Calculated properties

| formula | system | theory | remark | ¹⁷O quadrupole coupling C_Q (eQV_zz/h) [MHz] |
|---|---|---|---|---|
| InGaZnO4 (amorphous) | O atom (bonded to 3 In and 1 Ga; to 2 In and 1 Ga without the defect; 2.08 Å from the defect) at an O vacancy holding one H (charge +1; as H on metal; the missing O was bonded to 3 In and 1 Ga; nearest metals In at 1.9 Å, In at 2.1 Å, Ga at 2.4 Å, In at 2.4 Å and Ga at 3.3 Å) | HSE06 on r2SCAN geometries | such values missed their lab check; a learned potential made the glass; includes a lasting rearrangement of the glass | -1.12 |